DFT results

Compound; Space group; System; Method; Computed band gap [eV]; expt.
KHg₂BSe₂S₂; Pmn2₁; -; r2SCAN; 0.0; -
NbRuIr; P6₃/mmc; -; HSE06; 0.0; -
PtTeO4; I-4; -; M06-SX; 2.1; -
YTlSe₂; P6₃/mmc; ε_biax = -1% in the (0001) plane; DD-PBE0; 1.9; -
HfZr₃P₂; I4mm; at the lattice parameters of HfTi₃P₂; HSE06; 0.0; -
Mo2PtRh; Pmm2; -; LDA; 0.0; -
HfMnAu₄; P4/mmm; at 4 GPa; vdW-DF; 0.0; -
LaZnGa3; I4mm; -; PBEsol; 0.0; -
ZrS₃; P2₁/m; -; LDA (VWN); 0.9; optical gap 2.2 eV (ZrSe3 type, optical absorption)
Ti₈Fe₂ZnCd; I4/mmm; +0.75% [001] uniaxial strain; HISS; 0.0; -
Ti₂NAs; P6₃/mmc; at the lattice parameters of Ti₂NP; OFR2; 0.0; -
MgHg₆Te₇; R3m; +1.6% [0001] uniaxial strain; HISS; 0.5; -